Simulation summary

tetragonal UCo₂B₂ (I4/mmm) was studied in r²SCAN, where its net magnetic moment equals 0.0 μB/atom.